r2SCAN+rVV10 run on clean C54-TiSi2(001), surface Ti atom (bonded to 8 Si, and to I of the adsorbate; level with the adsorbate-free surface's top heavy atom; one of 2 alike) beside intact adsorbed TiI4, adsorbed at an areal density of 0.64/nm² (remark: the thin slab distorts; the surface is metastable, as it has a lower form; partly dissociated, with a bond stretched by over 18%) finished: shortest bond length Ti-Si = 2.59 Å, longest bond length Ti-Si = 2.85 Å, bond length Ti-I (to the adsorbate) = 2.90 Å
PBE0-D3(BJ)//ωB97X-D3(BJ) run on product complex of the gas-phase ligand exchange Ti(CH3CH(CH3)O)4 + SiH2Cl2 → Ti(CH3CH(CH3)O)3Cl + SiH2ClOCH(CH3)2, spin-zero state (remark: not checked against measurements) finished: enthalpy at 298 K relative to the separated reactants = -85.1 kJ/mol
RPBE on r2SCAN geometries run on TaN in P-6m2, lanthanum at the tantalum position (La(Ta)), Δμ_i ≤ 0 and vacancy E_f ≥ 0 as the only bounds on the rich limits, no limits from other compounds (remark: not checked against measurements; a structure wasn't relaxed in its final electronic state; may not be converged with the cell's size) finished: solution energy (Ta-rich, La from bulk La) = 4.44 eV, solution energy (N-rich, La from bulk La) = 2.55 eV
r2SCAN ΔSCF on HSE06 geometries run on a-HfO2-coated a-In2O3, O atom (bonded to 4 In at 2.08 to 2.21 Å; 2.0 Å from the defect's centre; 3.8 Å into the amorphous In2O3 from the interface) at an O vacancy (charge +2; 2.6 Å into the amorphous In2O3 from the interface) in a stack (remark: atoms' shifts narrowly missed their lab check; one small model of the interface; includes a wider rearrangement of the stack) finished: core-level O 1s binding-energy shift (relative to the same atom without the defect) = 0.90 eV
HSE06-D3(BJ)//r2SCAN+rVV10 run on fluorinated β-Ga2O3(010), with 11.6 F per nm², ligand transfer F* + BCl3 → Cl* + BFCl2, which hands Cl to a top Ga atom (originally bonded to 3 F and 2 O), 1.37 nm² cell (remark: not checked against measurements; the surface is metastable, as it has a lower form) finished: energy of the most strongly bound state found (relative to the separated reactants) = -1.87 eV
rev-vdW-DF2 run on O-precovered Ru(10-15) (8.9 O per nm²) with adsorbed CH3, 1.35 nm² surface supercell (remark: the layer rearranges into a higher form than its reference, and a lower one may exist; the search may have missed a lower arrangement of the layer) finished: shortest bond from adsorbate C to surface Ru = 2.14 Å, longest C-H bond length within the adsorbate = 1.13 Å
HISS run on H interstitial in 1:1:1 (In:Sn:Zn) amorphous In-Sn-Zn oxide, site mean (remark: a learned potential made the glass; leaves out levels buried in the valence band, so may be too shallow) finished: filled Kohn-Sham level of H relative to the conduction band minimum (charge -1) = -2.44 eV
LAK on r2SCAN geometries run on a-InZnO (In:Zn = 2:1), O atom (bonded to 4 In; 2.75 Å from the defect) at an O vacancy holding one H (charge +1; as H on metal; the missing O was bonded to 4 In; nearest metals In at 1.9 Å, In at 2.1 Å, In at 2.4 Å, In at 2.6 Å and In at 3.3 Å) (remark: such values missed their lab check; a learned potential made the glass) finished: quadrupole coupling C_Q of ¹⁷O = -2.18 MHz
r2SCAN-D4/SMD//B3LYP-D4 run on Si–H bond oxidation in SiH2(OH)-H by aqueous HO2⁻, with 3 extra water molecules treated explicitly, 1 mol L⁻¹ etchant, oxidation via a multistep mechanism (remark: this method missed its lab check) finished: Gibbs energy barrier at 25 °C (largest rise from the reactants or any minimum reached first) = 30.9 kJ/mol, log10 of the Eyring rate per bond in s⁻¹ (25 °C, 1 mol/L of etchant) = 7.4
DFT (PBEsol) run on Ru diffusion along the Σ3(111)[1-10] symmetric tilt GB in fcc Cu (remark: the same calculation in r2SCAN missed its lab check) finished: activation energy including any defect formation (along [1-10]) = 2.49 eV, activation energy including any defect formation (along [11-2]) = 2.49 eV, activation energy in the easiest direction minus the bulk's = -0.07 eV, activation energy in the easiest direction minus the bulk's, plus the segregation energy = -0.05 eV
binary-encounter-Bethe (BEB) theory on G0W0 levels//ωB97X-D3(BJ) run on gaseous InHMe, name: hydrido(methyl)indium (remark: not checked against measurements) finished: total electron-impact ionization cross section at 50 eV = 8.36 Å², total electron-impact ionization cross section at 70 eV = 8.63 Å², total electron-impact ionization cross section at 100 eV = 8.29 Å², total electron-impact ionization cross section at 200 eV = 6.61 Å², total electron-impact ionization cross section at 500 eV = 3.98 Å², total electron-impact ionization cross section at 1000 eV = 2.46 Å²
HSE06 on r2SCAN geometries run on amorphous In-Ga-Zn-O (In:Ga:Zn = 1:2:1), O atom (bonded to 1 In and 2 Ga; 2.84 Å from the defect) at an O vacancy holding one H (charge +1; as H on metal; the missing O was bonded to 2 Ga and 1 Zn; nearest metals Ga at 1.7 Å, Zn at 2.2 Å, Ga at 2.9 Å, Ga at 3.0 Å and Zn at 3.3 Å) (remark: such values missed their lab check; a learned potential made the glass; includes a lasting rearrangement of the glass) finished: quadrupole coupling C_Q of ¹⁷O = 6.23 MHz